Calculated properties

Q: What does AM05 give for the (11-20) surface of TiNbC [R3m] (6.2 Å film) (remark: doubtful: it includes the strain energy of another functional's geometry)?
A: The surface formation energy is 3.3 J m-2.

Q: What does DFT (PBEsol) give for a neutral Nb-on-Ir antisite defect (NbIr) in IrNbTa2 [P42/mmc, No. 131] (32-atom host supercell)?
A: The electronic DOS in a window of about ±0.4 eV centered on the Fermi energy is 0.666 states/eV per atom.

Q: What does HSE06 hybrid DFT give for a (100)-oriented ordered HgS0.4Te0.6 surface [I-4m2, No. 119] (film 8.9 angstroms in thickness) (remark: doubtful: it includes the strain energy of another functional's geometry)?
A: The surface formation energy is 0.1 J m-2.

Q: What does HSE06+D3(BJ) give for Sb incorporated on the S sublattice (SbS) (site 3 of 3) in HfS3 [P21/m, No. 11] (1 of 24 replaced)?
A: The substitution energy E_sub is 4.1 eV.

Task: estimate the vdW-DF2 result for a (010)-oriented In2MnNiO6 surface [P21/c, No. 14] (film 8.0 angstroms in thickness).
Answer: magnetic moment per atom 0.5 μ_B/atom

Task: estimate the DFT-LDA result for a (010)-oriented Al3CoTi4 surface [Cm, No. 8] (film 6.0 angstroms in thickness).
Answer: electronic DOS in a window of about ±0.2 eV centered on the Fermi energy 1.038 states/eV per atom

Q: What does DFT-LDA give for BaLi2SSe2SiTe [Cm, No. 8]?
A: The hole effective mass (harmonic mean over directions) is 0.616 m_0 and the mixing energy relative to Li2BaSiSSe3 and Li2BaSiSTe3 in the Cm structure is 7.040 meV per atom.

Task: estimate the MACE-MPA-0 (machine-learned potential) result for a (010)-oriented CuO3Y surface [Pbcm, No. 57] (film 12.1 angstroms in thickness).
Answer: surface formation energy 1.1 J m-2

Q: What does HSE06 hybrid DFT give for a neutral native Si interstitial (Si_{i}) in ordered Ge0.0625Si0.9375 [Pmm2, No. 25] (32-atom host supercell)?
A: The calculated largest energy gap near the Fermi level is 0.802 eV and the calculated occupied-unoccupied gap is 0.000 eV.

Q: What does SevenNet-0 (machine-learned potential) give for Ni3Ta2Zn [P63/mmc, No. 194]?
A: The compression modulus is 182 GPa.

Q: What does DFT-LDA give for Ag4Cu [R-3m, No. 166]?
A: The electronic DOS in a window of about ±0.2 eV centered on the Fermi energy is 0.274 states/eV per atom.

Task: estimate the HISS result for a (11-20)-oriented H6MnNaRb2 surface [P-3m1, No. 164] (film 8.9 angstroms in thickness).
Answer: magnetic moment per atom 0.2 μ_B/atom